| crystal | symmetry | method | remark | result |
|---|---|---|---|---|
| Ca2CuScO3Se | P4/nmm | r²SCAN | - | electrons per atom (filled shells, Se 4p) 5.1; band centre from the valence band top (filled shells, Se 4p) -3.67 eV |
| ZrTa2Nb | P4/mmm | r²SCAN | - | plasma frequency 6.41 eV; rms Fermi velocity 4.68 ×10⁵ m/s; resistivity times mean free path 5.96 ×10⁻¹⁶ Ω m²; lowest plasma frequency 5.51 eV; highest plasma frequency 6.82 eV; resistivity times mean free path along best axis 5.14 ×10⁻¹⁶ Ω m² |
| Rb4Ce3DyS8 | R-3m | r2SCAN+rVV10 | 4f levels left out | calculated band gap 0.77 eV |
| ScHfNi4 | F-43m | r²SCAN | - | reflectance (450 nm) 56 %; reflectance (550 nm) 65 %; reflectance (633 nm) 73 %; reflectance (650 nm) 75 % |
| Ti4CoIn3 | P4/mmm | r²SCAN | - | log moment slope with log volume 3.30; hydrostatic bulk modulus 107 GPa |
| Nb4VW3 | Pmmn | r²SCAN | - | states at the Fermi level 0.88 per eV per atom |
| CaMgPtGa2 | Imm2 | r²SCAN | - | absorption of a small sphere in water (400 to 700 nm) 21 μm²/μm³; absorption of a small sphere in water (700 to 1350 nm) 5.5 μm²/μm³ |
| K2TlSeS | P21/m | r2SCAN+rVV10 | - | interband ε2 (3 eV) 1.9; interband ε2 (5 eV) 4.9 |